Computed values

short-circuited W(110)/Hf0.5Zr0.5O2(001)/W(110) capacitor with a polar Pca2_1 film, 8 cation planes thick, ordered alloy, bcc W strained to fit the film, abrupt single-domain model, polarization counted from cubic fluorite, with 1/2 O removed for each outermost cation at its top interface, polarized toward the top interface, at the interface that the polarization points toward
functional: r²SCAN+rVV10
remark: not checked against measurements; the film reconstructed here
areal density of O(film)–W(electrode) contacts: 5.0 per nm²
shortest O(film)–W(electrode) distance: 2.12 Å
mean contact distance d(O_film–W_electrode): 2.17 Å
areal density of Zr(film)–W(electrode) contacts: 15.1 per nm²
shortest Zr(film)–W(electrode) distance: 2.69 Å
mean contact distance d(Zr_film–W_electrode): 3.18 Å

a shorted capacitor of polar (Pca21) Hf0.5Zr0.5O2 (001) on W(110) and under Mo(110), 8 cation planes thick, ordered alloy, bcc W and bcc Mo strained to fit the film, abrupt single-domain model, polarization counted from cubic fluorite, polarized toward the top interface, at the interface that the polarization points away from
functional: r²SCAN+rVV10
remark: not checked against measurements
areal density of O(film)–W(electrode) contacts: 18.9 per nm²
shortest O(film)–W(electrode) distance: 2.07 Å
mean contact distance d(O_film–W_electrode): 2.18 Å
areal density of Hf(film)–W(electrode) contacts: 15.1 per nm²
shortest Hf(film)–W(electrode) distance: 2.93 Å
mean contact distance d(Hf_film–W_electrode): 3.51 Å

short-circuited W(110)/HfO2(001)/W(110) capacitor with a polar Pca2_1 film, 8 cation planes thick, bcc W strained to fit the film, abrupt single-domain model, polarization counted from cubic fluorite, at the interface that the polarization points toward
functional: r²SCAN+rVV10
remark: not checked against measurements
areal density of O(film)–W(electrode) contacts: 8.9 per nm²
shortest O(film)–W(electrode) distance: 2.02 Å
mean contact distance d(O_film–W_electrode): 2.10 Å
areal density of Hf(film)–W(electrode) contacts: 30.6 per nm²
shortest Hf(film)–W(electrode) distance: 2.82 Å
mean contact distance d(Hf_film–W_electrode): 3.27 Å